Calculated properties

Ca2Hf3O8 [C2/m, #12] by HSE06 => computed band gap 5.84 eV
MnO3Zr [R3c, #161] by r2SCAN+U => volumetric mass density 5.28 g/cm³, formation energy with respect to competing phases 28 meV atom⁻¹